We ran transition-state theory on optB88-vdW//r2SCAN+rVV10 on trimethylaluminium adsorbed on a full inhibitor layer of bis(dimethylamino)dimethylsilane (bound by SiMe2(NMe2)2 + H* → SiC4H12N* + C2H7N; 2.1 per nm²) on a-SiO2 (4.1 OH/nm²) (cell footprint 1.45 nm², gas pressure set to 10 Pa) (remark: not checked against measurements; one patch of a glass that a learned potential made; the slab has a lower form; with estimated vibrations) and found that its log10 of the equilibrium site occupancy (fraction of sites) by the intact molecule at 250 °C, neglecting reactions is -2.6.

We ran r2SCAN-D4//ωB97X-D3(BJ) on the gas-phase dissociation IrMeF3 → IrMeF2 + F (remark: not checked against measurements; a ground state's spin is unsure) and found that its BDE at 0 K is 3.15 eV.

We ran r2SCAN+rVV10 on one CH4 molecule in amorphous Si46N32C26H28 (SiCN:H, [H] = 21 at.%) (TS, bottleneck of a single cell, ring of 7 Si + 5 C + 2 N, center 1.33 Å from nearest unperturbed host atom, min. contact H–H 1.50 Å) (remark: the glass is a bond-switching model; bonds of the glass change; for the intact gas, which may also react with the glass) and found that its total Bader charge of the molecule is -0.05 e, its length of the molecule's longest bond is 1.086 Å, its maximum host-atom displacement is 1.61 Å, its strain energy stored in the glass is 2.94 eV and its strain energy remaining after removal of the gas is 1.86 eV.

When the cyclic adsorbate cyclo[C(CF3)CHC(CF3)OSiHO] on a Rh(111) slab is calculated with rev-vdW-DF2, the smallest bond length between C of the adsorbate and Rh of the surface is 2.12 Å, the smallest bond length between Si of the adsorbate and Rh of the surface is 2.27 Å, the d_max(F-C) within the adsorbate is 1.37 Å, the longest C–C bond in the adsorbed species is 1.53 Å, the d_max(C-O) within the adsorbate is 1.39 Å and the d_max(O-Si) within the adsorbate is 1.71 Å.

When H at a vacancy trap site in Fe [Im-3m, no. 229] (ferromagnetically ordered) is calculated with RPBE (remark: not checked against measurements), the common logarithm of the vacancy content per matrix atom that puts half of the H in H–vacancy complexes at 100 °C is -8.2, the common logarithm of the vacancy content per matrix atom that puts half of the H in H–vacancy complexes at 400 °C is -4.8 and the common logarithm of the vacancy content per matrix atom that puts half of the H in H–vacancy complexes at 800 °C is -3.3.

When the reaction Mo(cht)(CO)3 → C10H7MoO3* + H* (by C-H scission; Mo(cht)(CO)3 = tricarbonyl(cycloheptatriene)molybdenum) at a full inhibitor layer of acetic acid (bound by AcOH → C2H3O2* + ½ H2; 7.4 per nm²), less one molecule per cell, on bare tungsten(110) (cell footprint 1.48 nm², gas pressure set to 10 Pa) is calculated with transition-state theory on r2SCAN+rVV10 (remark: not checked against measurements; a lower path may exist; with estimated vibrations), the log10 of the frequency factor for reaction of the adsorbed molecule in s⁻¹ at 250 °C is 9.4 and the decadic logarithm of the rate coefficient in s⁻¹ for reaction out of the adsorbed state at 250 °C is -18.5.

We ran DFT-HSE06 on an O vacancy near the interface in HfO2/SiO2/Si(110) (1.6 Å into the amorphous SiO2 from interface 2, the first interface of SiO2 with HfO2, at a site bonded to 2 Si) (remark: one site in one model; one charge is only metastable; not converged with the cell's size; this method missed its lab check; includes rebonding) and found that its ΔQ (+2/0) is 22.0 amu^½ Å.

When interstitial Mg in monoclinic HfO2 [P21/c] is calculated with DFT-r2SCAN (remark: the guest may have taken a host atom's site; this charge state isn't settled), the shortest Mg–O bond length, q = -2 is 1.94 Å.

When an F atom (in a molecule with no bond to the surface; bonded to C; one of 6 alike) of intact adsorbed hexafluoroacetylacetone (enol) on hydroxylated α-Al2O3(0001) surface with 15.3 bridging OH groups per nm² (adsorbed at an areal density of 0.73/nm²) is calculated with PBEsol ΔSCF on r2SCAN+rVV10 geometries (remark: its lab check passed, but had no case like this; at best metastable, as a reacted form is lower; less sure, as electrons probably drifted into a level that the hole pulls down), the F 1s core-electron binding energy (CEBE) from the adsorbate-free substrate's vacuum level on a scale anchored to one measured line is 693.39 eV.

We ran transition-state theory on rev-vdW-DF2//r2SCAN+rVV10 on the reaction [C4H9S]* + MoO2Cl2 → Cl* + [C4H9S]MoO2Cl at a full inhibitor layer of butanethiol (bound by BuSH + OH* → C4H9S* + H2O; 4.1 per nm²) on OH-terminated a-WO3 (4.1 OH/nm²) as a model for tungsten native oxide (cell footprint 1.46 nm², gas pressure set to 10 Pa) (remark: not checked against measurements; from a constrained structure, not a true saddle; one patch of a glass that a learned potential made; with estimated vibrations) and found that its Arrhenius activation energy of the surface reaction starting from the adsorbed state at 400 °C is 1.62 eV, its decadic logarithm of the rate coefficient in s⁻¹ for reaction out of the adsorbed state at 400 °C is 1.1, its log10(k_−1/s⁻¹) for the reverse step at 400 °C is 2.9 and its log10 of the reaction probability per surface collision at 400 °C is -12.5.

When Ti-site co-substituted BaTiO3 perovskite (1 Ga + 1 Nb, 8-f.u. cell) (stress-free monoclinic Cm phase, most stable ordering found, pseudocubic frame with a ≤ b ≤ c) is calculated with r2SCAN+rVV10 (remark: this method missed its lab check; the cell is polar, so this may be a frozen ferroelectric's response), the soft TO mode frequency for E ∥ a is 121 cm^-1, the soft-mode frequency ωs in the b direction is 121 cm^-1, the soft phonon frequency for polarization along c is 175 cm^-1, the fractional soft-mode contribution to ε_ion along a is 0.12, the soft-mode fraction of the ionic dielectric tensor component ε_ion,bb is 0.12 and the fractional soft-mode contribution to ε_ion along c is 0.24.

We ran harmonic transition-state theory on RPBE//rev-vdW-DF2 on TiF4(ads) → TiF3(ads) + F(ads) on Al-terminated γ-TiAl(110) (remark: may include the slab's own magnetism) and found that its log10 of the backward rate constant in site⁻¹ s⁻¹ at 300 °C and unit coverages is 11.1.

We ran detailed balance with unit sticking on r2SCAN+rVV10//rev-vdW-DF2 on adsorbed AlI3 on Al/Ni-terminated NiAl(110) (remark: the same calculation in rev-vdW-DF2 missed its lab check on binding energies) and found that its log10 of the desorption rate constant in s⁻¹ at 200 °C is -5.9, its log10 of the desorption rate constant in s⁻¹ at 300 °C is -2.0 and its log10 of the desorption rate constant in s⁻¹ at 400 °C is 0.7.

We ran r2SCAN-D4//ωB97X-D3(BJ) on the gas-phase dissociation MgCp(SH) → MgCp + SH (remark: not checked against measurements) and found that its BDE at 0 K is 3.54 eV.

We ran r2SCAN on r2SCAN+rVV10 geometries on intact adsorbed AlMe3 on clean (0001) surface of ruthenium (adsorbed at an areal density of 0.99/nm²) (remark: at best metastable, as a reacted form is lower) and found that its Φ (with adsorbate) is 4.04 eV.

We ran DFT-r2SCAN on interstitial oxygen in amorphous indium gallium oxide (In:Ga = 3:1) (charge -2, as an oxide ion, with O bonded to In at 2.06 Å, In at 2.13 Å, In at 2.14 Å) (remark: a learned potential made the glass) and found that its highest harmonic vibrational frequency of the defect atoms (host fixed) is 582 cm^-1 and its net charge on that O (Bader partitioning) is -1.29 e.

We ran r2SCAN+rVV10 on a 5-atom Cu cluster on Si(100)-(2×1):H with one H on each dimer atom (best structure from the search, no reaction with the substrate) (remark: this method missed its lab check; rests on an intact structure that is metastable against reacting with the surface) and found that its formation energy per atom relative to the bulk metal is 1.29 eV, its binding energy per atom relative to free atoms (positive = bound) is 2.84 eV and its energy required to break up into separate 3- and 2-atom clusters on the surface is 1.17 eV.

When the bcc W(110) / Al-terminated θ-CuAl2(110) junction (listed from the bottom up, matched at 11:4 surface cells, strained by up to 2.3%, each crystal's close-packed rows turned from the last one's by 13°) is calculated with DFT-r2SCAN (remark: an idealized interface; a lower structure may exist), the d⊥ between lower W and upper CuAl2 is 2.17 Å, the minimum W-Al interatomic distance, lower W to upper CuAl2 is 2.57 Å and the minimum W-Cu interatomic distance, lower W to upper CuAl2 is 2.58 Å.

We ran DFT-r2SCAN on an O atom (bonded to 2 Ga and 1 Zn; 3.29 Å from the defect) at an O vacancy holding one H (charge -1; as H on metal; the missing O was bonded to 1 Ga and 3 Zn; nearest metals Ga at 1.5 Å, Zn at 1.7 Å, Zn at 1.8 Å, Zn at 2.0 Å and Ga at 3.3 Å) in amorphous GaZnO_x (Ga/Zn = 1/1) (remark: such values missed their lab check; a learned potential made the glass; metals trap two of the electrons, and in HSE06 such forms are almost never as stable as charge +1) and found that its C_Q (e²qQ/h) of ¹⁷O is 5.41 MHz and its quadrupolar asymmetry parameter ηQ is 0.57.

We ran rev-vdW-DF2 on r2SCAN+rVV10 geometries on one N2 molecule in OSG network (SiCOH) of composition Si32C16O48H32 whose bridging units are 25% CH2 (at the limiting constriction of one cell, ringed by 7 Si, 1 C and 6 O atoms, centre 1.53 Å from the nearest atom of the unperturbed matrix, nearest contact N–H at 2.38 Å) (remark: not checked against measurements; the glass is a bond-switching model; the top is approximate, as no saddle converged) and found that its permeation activation energy EP (maximum along the most favorable pathway through the glass, measured from the free gas) is 1.01 eV and its activation energy for diffusion, from the most stable site to the top of the easiest path through the glass is 1.29 eV.

When the gas-phase reaction MoO2(Me-amd)2 → MoO(Me-amd)2 + O (Me-amd: N,N'-dimethylacetamidinato) is calculated with PBE0-D3(BJ) (remark: not checked against measurements), the bond dissociation enthalpy, ΔH_298 is 478.4 kJ/mol and the ΔrS(298 K, 1 bar) is 129 J/(mol K).

We ran ωB97M(2)//ωB97M-V on the gas-phase reaction CH2ICHO → CH2CO + HI (remark: the same calculation in ωB97M-V missed its lab check on main-group barriers) and found that its one-step enthalpy of activation, 298 K is 235.0 kJ/mol.

When a neutral Ne atom interacting with a neutral Na atom in vacuum (most stable electronic state found) is calculated with scalar-relativistic r2SCAN, the highest occupied molecular orbital energy at a separation of 0.35 Å is -5.64 eV, the highest occupied molecular orbital energy at a separation of 0.4 Å is -5.10 eV, the highest occupied molecular orbital energy at a separation of 0.45 Å is -4.73 eV, the highest occupied molecular orbital energy at a separation of 0.5 Å is -4.46 eV, the highest occupied molecular orbital energy at a separation of 0.6 Å is -3.73 eV and the highest occupied molecular orbital energy at a separation of 0.7 Å is -3.36 eV.

When the gas-phase dissociative electron attachment e⁻ + Si(nBu)F2 → SiF2 + nBu⁻ is calculated with CCSD(T)//ωB97X-D3(BJ) (remark: not checked against measurements), the thermodynamic threshold (T = 0 K) is 1.61 eV.